Computed values

Tantalum replacing hafnium paired with silicon replacing hafnium (Ta_Hf–Si_Hf) in baddeleyite-type HfO₂ (C1-symmetric defect with net charge 0) was studied in PBEsol at r2SCAN's lattice, where its average Si–O bond length over 3 bonds to the defect Si equals 1.701 Å.